Computed values

r²SCAN gives Zn_Mg^0 in Mg2AgZn (Fm-3m) (supercell size: 32 atoms, reference: pure elements) a formation energy of 0.40 eV. optB88-vdW gives As_Si (site 1 of 4) in Ti2SiGe (Pm) (1 of 8 replaced) a density of states within about 0.4 eV of the Fermi level of 0.589 states/eV per atom.